{"formula": "BaPuV2O8", "sg": "C2/m, No. 12", "xc": "DFT-r2SCAN", "sizes of spin moments (with spin-orbit coupling, Pu) [μB]": 3.33, "net spin moment (with spin-orbit coupling) [μB per formula unit]": 3.84}
{"formula": "CoPt9Zn2", "sg": "P4/mmm, No. 123", "xc": "DFT-r2SCAN", "sizes of spin moments (with spin-orbit coupling, Co) [μB]": 2.31}